{"compound": "TiNb2Si5Ge", "space_group": "C2, no. 5", "method": "PET-OMat-S (machine-learned potential)", "bulk modulus [GPa]": 158}
{"compound": "NiAu4Cu5", "space_group": "P4/mmm, no. 123", "method": "PET-OMat-S (machine-learned potential)", "bulk modulus [GPa]": 145}
{"compound": "MgLa3Pt2AuIn2", "space_group": "Amm2, no. 38", "method": "PET-OMAD-S (machine-learned potential)", "bulk modulus [GPa]": 78}
{"compound": "Ba4SSe3", "space_group": "Pmmm", "method": "DFT (PBEsol)", "bulk modulus [GPa]": 42}
{"compound": "Ag2SbTe2Se", "space_group": "Cmc21, no. 36", "method": "DFT (PBEsol)", "bulk modulus [GPa]": 16}
{"compound": "Y2Cu2O2SeS", "space_group": "Imma, no. 74", "method": "MACE-MPA-0+D3(BJ) (machine-learned potential)", "bulk modulus [GPa]": 79}
{"compound": "TaVFe", "space_group": "Imma, no. 74", "method": "DFT (r2SCAN)", "bulk modulus [GPa]": 246}
{"compound": "Mg4SnSb", "space_group": "P4/mmm, no. 123", "method": "PET-OMat-S (machine-learned potential)", "bulk modulus [GPa]": 37}